Calculated properties

Task: estimate the DFT-PBEsol result for LaAl2Ge2 in P-3m1 (+2% uniaxial strain along [0001]).
Answer: density of states within about 0.2 eV of the Fermi energy 0.376 states/eV per atom, direction-averaged Drude plasma frequency 4.362 eV, basal-plane Drude plasma energy ħω_p 5.090 eV, bare c-axis plasma frequency ω_p,c 2.296 eV, mean ρ_0 × λ over crystal directions 17.51 10⁻¹⁶ Ω m² and basal-plane ρλ 13.16 10⁻¹⁶ Ω m²

Task: estimate the HSE06@PBE result for SrPb3F8 in Pm-3m.
Answer: computed E_g 6.0 eV

Q: What does DFT-PBEsol give for ordered Si0.5Sn0.5 in P-6m2 (-1.6% biaxial strain in the (0001) plane)?
A: The B_0 is 69 GPa.

Task: estimate the revPBE result for Cu3Au-type PtCu3.
Answer: density of states within about 0.4 eV of the Fermi energy 0.410 states/eV per atom

Q: What does DFT-PBEsol give for MoCu in P4/mmm?
A: The basal-plane ρλ is 4.744 10⁻¹⁶ Ω m² and the out-of-plane (c-axis) ρλ product is 12.15 10⁻¹⁶ Ω m².

Q: What does revPBE give for MoGe in P-6m2?
A: The atomic volume is 16 Å3/atom.

Q: What does DFT-PBEsol give for Ga2AlN3 in P3m1 (+1% biaxial strain in the (0001) plane)?
A: The hole effective mass (harmonic mean over directions) is 0.440 mₑ, the G_H is 108.5 GPa, the Hill-averaged Young's modulus is 271.2 GPa, the elastic modulus C11 is 355.8 GPa and the elastic modulus C12 is 104.5 GPa.

Task: estimate the DFT-PBEsol result for zinc-blende aluminum monophosphide (+1.2% biaxial strain in the (001) plane).
Answer: G_H 45.85 GPa, Hill-averaged Young's modulus 116.1 GPa, strain energy per atom 2.246 meV per atom, mean in-plane stress (negative in compression) 1.459 GPa and Poisson's ratio ν_H in the Hill approximation 0.266